DFT results

W₄Re₃CN₂ [P3m1] was studied in DFT (r2SCAN), where its magnetic moment equals 0.0 μB per atom.

CsKSb [Pnma] was studied in r²SCAN+rVV10, where its magnetic moment equals 0.0 μB per atom.

NdBiOS₂ [P4/nmm] was studied in HSE06+D3 (remark: 4f moments left out), where its magnetic moment equals 0.0 μB per atom.

Within r²SCAN+rVV10, PbSn2Po2Te [I4/mmm] is found to have a magnetic moment of 0.0 μB per atom.

Within DFT (r2SCAN), LaNbO4 [I41/a] is found to have a magnetic moment of 0.0 μB per atom.

BiInS [C2/m] was studied in r²SCAN+rVV10, where its magnetic moment equals 0.0 μB per atom.

RuWO₄ [Pnc2] was studied in r²SCAN+U, where its magnetic moment equals 0.0 μB per atom.

Within DFT (r2SCAN), MnSi6C5N2 [Cmc21] is found to have a magnetic moment of 0.0 μB per atom.

Within r²SCAN+U, Sr3CaMn2O8 [P4mm] is found to have a magnetic moment of 0.0 μB per atom.

Within HSE06+D3, Ge₂Sb₂TeSe₄ [P3̄m1] is found to have a magnetic moment of 0.0 μB per atom.

Within DFT (r2SCAN), Y2Co2C3 [P-4m2] is found to have a magnetic moment of 0.0 μB per atom.

InSb₃O₆ [Pbca] was studied in r²SCAN+rVV10, where its magnetic moment equals 0.0 μB per atom.

TiW₂O [P4/nmm] was studied in r²SCAN+rVV10, where its magnetic moment equals 0.0 μB per atom.

Within DFT (r2SCAN), cubic Hf₃N₄ is found to have a magnetic moment of 0.0 μB per atom.

Pd₇Ga₂O₁₀ [C2/m] was studied in DFT (r2SCAN), where its magnetic moment equals 0.0 μB per atom.

Ta₄Rh₂C [Fd3̄m] was studied in DFT (r2SCAN), where its magnetic moment equals 0.0 μB per atom.

Within DFT (r2SCAN), CuCd₂Se₂I [P3m1] is found to have a magnetic moment of 0.0 μB per atom.

Within DFT (r2SCAN), Li₄CaLaInTe₂ [P4/nmm] (remark: the magnetic order is undecided) is found to have a magnetic moment of 0.1 μB per atom.

SrNi₂Ge [P6₃/mmc] was studied in DFT-PBEsol, where its magnetic moment equals 0.0 μB per atom.

Within r²SCAN+rVV10, ordered Mg₀.₁₂₅Cd₀.₈₇₅Te₂ [P1̄] is found to have a magnetic moment of 0.0 μB per atom.

Nb₃O₇F [Cm] was studied in hybrid DFT (HSE06), where its magnetic moment equals 0.0 μB per atom.

AlTe [P3̄m1] was studied in r²SCAN+rVV10, where its magnetic moment equals 0.0 μB per atom.

Within r²SCAN+rVV10, MgIn2Te4 [I-4] is found to have a magnetic moment of 0.0 μB per atom.

Within r²SCAN+rVV10, Bi₂O₂ICl₂ [P1̄] is found to have a magnetic moment of 0.0 μB per atom.